DFT results

Formula; Symmetry; Method; Result
Zr2NbSi; I-4; r²SCAN; "spin polarisation of the current, negative for the minority spin 0.0 %; lowest plasma frequency of any direction 1.21 eV; highest plasma frequency of any direction 1.41 eV; resistivity times mean free path 50.2 10⁻¹⁶ Ω m²; resistivity times mean free path, along the best axis 43.9 10⁻¹⁶ Ω m²; resistivity times mean free path, along the worst axis 54.1 10⁻¹⁶ Ω m²"
As₂Na₂NiRu; Ibam; r²SCAN; "spin polarisation of the current, negative for the minority spin 0.0 %; lowest plasma frequency of any direction 1.14 eV; highest plasma frequency of any direction 3.60 eV; resistivity times mean free path 20.3 10⁻¹⁶ Ω m²; resistivity times mean free path, along the best axis 12.6 10⁻¹⁶ Ω m²; resistivity times mean free path, along the worst axis 100.4 10⁻¹⁶ Ω m²"
BaSb₃; Pm3̄m; r2SCAN+rVV10; spin polarisation of the current, negative for the minority spin 0.0 %
YAgHg; Pmmm; r2SCAN+rVV10; "spin polarisation of the current, negative for the minority spin 0.0 %; root-mean-square Fermi velocity 5.26 10⁵ m/s; lowest plasma frequency of any direction 3.52 eV; resistivity times mean free path 17.7 10⁻¹⁶ Ω m²; resistivity times mean free path, along the best axis 13.3 10⁻¹⁶ Ω m²; resistivity times mean free path, along the worst axis 22.9 10⁻¹⁶ Ω m²"
La3Ge2IBr2; C2/m; r2SCAN+rVV10; "spin polarisation of the current, negative for the minority spin 0.0 %; root-mean-square Fermi velocity 3.55 10⁵ m/s; lowest plasma frequency of any direction 0.51 eV; resistivity times mean free path 60.3 10⁻¹⁶ Ω m²; resistivity times mean free path, along the best axis 22.5 10⁻¹⁶ Ω m²; resistivity times mean free path, along the worst axis 605.3 10⁻¹⁶ Ω m²"
FeIr₃; Cmmm; r²SCAN; "spin polarisation of the current, negative for the minority spin 0.0 %; lowest plasma frequency of any direction 4.90 eV; highest plasma frequency of any direction 7.31 eV; resistivity times mean free path 7.9 10⁻¹⁶ Ω m²; resistivity times mean free path, along the best axis 5.8 10⁻¹⁶ Ω m²; resistivity times mean free path, along the worst axis 10.6 10⁻¹⁶ Ω m²"
CClLu; C2/m; r2SCAN+rVV10; "spin polarisation of the current, negative for the minority spin 0.0 %; root-mean-square Fermi velocity 7.61 10⁵ m/s; lowest plasma frequency of any direction 0.43 eV; resistivity times mean free path 23.5 10⁻¹⁶ Ω m²; resistivity times mean free path, along the best axis 12.4 10⁻¹⁶ Ω m²; highest plasma frequency of any direction 5.76 eV"
SrNiGe2; Cmcm; r2SCAN+rVV10; "spin polarisation of the current, negative for the minority spin 0.0 %; root-mean-square Fermi velocity 5.46 10⁵ m/s; lowest plasma frequency of any direction 3.23 eV; resistivity times mean free path 13.9 10⁻¹⁶ Ω m²; resistivity times mean free path, along the best axis 9.8 10⁻¹⁶ Ω m²; resistivity times mean free path, along the worst axis 24.7 10⁻¹⁶ Ω m²"
LuMgIn; P-62m; r²SCAN; spin polarisation of the current, negative for the minority spin 0.0 %
hexagonal pentatitanium trisilicide; -; r²SCAN; "spin polarisation of the current, negative for the minority spin 0.0 %; lowest plasma frequency of any direction 2.26 eV; highest plasma frequency of any direction 3.13 eV; resistivity times mean free path 21.8 10⁻¹⁶ Ω m²; resistivity times mean free path, along the best axis 16.0 10⁻¹⁶ Ω m²; resistivity times mean free path, along the worst axis 26.7 10⁻¹⁶ Ω m²"
H₄PdRh; P4/mmm; r²SCAN; spin polarisation of the current, negative for the minority spin 0.0 %
SnW3O9; P6/mmm; r²SCAN; "spin polarisation of the current, negative for the minority spin 0.0 %; lowest plasma frequency of any direction 2.88 eV; highest plasma frequency of any direction 6.42 eV; resistivity times mean free path 21.9 10⁻¹⁶ Ω m²; resistivity times mean free path, along the best axis 10.7 10⁻¹⁶ Ω m²; resistivity times mean free path, along the worst axis 46.3 10⁻¹⁶ Ω m²"
AgSnSr; P6₃/mmc; r2SCAN+rVV10; "spin polarisation of the current, negative for the minority spin -34 %; root-mean-square Fermi velocity 5.67 10⁵ m/s; lowest plasma frequency of any direction 3.86 eV; resistivity times mean free path 19.0 10⁻¹⁶ Ω m²; resistivity times mean free path, along the best axis 18.0 10⁻¹⁶ Ω m²; resistivity times mean free path, along the worst axis 21.5 10⁻¹⁶ Ω m²"
ThRh2Ge2; I4/mmm; r²SCAN; spin polarisation of the current, negative for the minority spin 0.0 %
LaPdBi2; P4/nmm; r2SCAN+rVV10; "spin polarisation of the current, negative for the minority spin 0.0 %; root-mean-square Fermi velocity 4.76 10⁵ m/s; lowest plasma frequency of any direction 2.44 eV; resistivity times mean free path 18.4 10⁻¹⁶ Ω m²; resistivity times mean free path, along the best axis 14.4 10⁻¹⁶ Ω m²; resistivity times mean free path, along the worst axis 41.0 10⁻¹⁶ Ω m²"
Lu5Pd2Bi; I4/mcm; r2SCAN+rVV10; "spin polarisation of the current, negative for the minority spin 0.0 %; root-mean-square Fermi velocity 3.06 10⁵ m/s; lowest plasma frequency of any direction 2.07 eV; resistivity times mean free path 33.8 10⁻¹⁶ Ω m²; resistivity times mean free path, along the best axis 29.2 10⁻¹⁶ Ω m²; resistivity times mean free path, along the worst axis 36.6 10⁻¹⁶ Ω m²"
AsSiTa; P4/nmm; r2SCAN+rVV10; spin polarisation of the current, negative for the minority spin 0.0 %
platinum ditelluride; P3̄m1; r2SCAN+rVV10; "spin polarisation of the current, negative for the minority spin 0.0 %; root-mean-square Fermi velocity 6.25 10⁵ m/s; lowest plasma frequency of any direction 3.94 eV; resistivity times mean free path 20.0 10⁻¹⁶ Ω m²; resistivity times mean free path, along the best axis 19.8 10⁻¹⁶ Ω m²; resistivity times mean free path, along the worst axis 20.2 10⁻¹⁶ Ω m²"
ScPd2Ga; Fm-3m; r²SCAN; "spin polarisation of the current, negative for the minority spin 0.0 %; lowest plasma frequency of any direction 6.01 eV; highest plasma frequency of any direction 6.01 eV; resistivity times mean free path 9.5 10⁻¹⁶ Ω m²; resistivity times mean free path, along the best axis 9.5 10⁻¹⁶ Ω m²; resistivity times mean free path, along the worst axis 9.5 10⁻¹⁶ Ω m²"
Mn₃NSn antiperovskite; -; r²SCAN; "spin polarisation of the current, negative for the minority spin 0.0 %; lowest plasma frequency of any direction 2.74 eV; highest plasma frequency of any direction 2.74 eV; resistivity times mean free path 26.0 10⁻¹⁶ Ω m²; resistivity times mean free path, along the best axis 26.0 10⁻¹⁶ Ω m²; resistivity times mean free path, along the worst axis 26.0 10⁻¹⁶ Ω m²"
CrB-type niobium monoboride; Cmcm; r²SCAN; spin polarisation of the current, negative for the minority spin 0.0 %
RhPo3; Pnma; r2SCAN+D4; "spin polarisation of the current, negative for the minority spin 0.0 %; root-mean-square Fermi velocity 4.60 10⁵ m/s; lowest plasma frequency of any direction 1.68 eV; highest plasma frequency 4.10 eV; resistivity times mean free path 30.0 10⁻¹⁶ Ω m²; resistivity times mean free path, along the best axis 15.4 10⁻¹⁶ Ω m²"
CaN₂Pd₂Sr; Pmmm; r2SCAN+rVV10; "spin polarisation of the current, negative for the minority spin 0.0 %; root-mean-square Fermi velocity 5.50 10⁵ m/s; lowest plasma frequency of any direction 1.17 eV; resistivity times mean free path 12.7 10⁻¹⁶ Ω m²; resistivity times mean free path, along the best axis 4.5 10⁻¹⁶ Ω m²; resistivity times mean free path, along the worst axis 177.3 10⁻¹⁶ Ω m²"
copper(I) phosphide; P6₃/mmc; r2SCAN+rVV10; "spin polarisation of the current, negative for the minority spin 0.0 %; root-mean-square Fermi velocity 6.99 10⁵ m/s; lowest plasma frequency of any direction 2.33 eV; resistivity times mean free path 51.9 10⁻¹⁶ Ω m²; resistivity times mean free path, along the best axis 43.6 10⁻¹⁶ Ω m²; resistivity times mean free path, along the worst axis 84.4 10⁻¹⁶ Ω m²"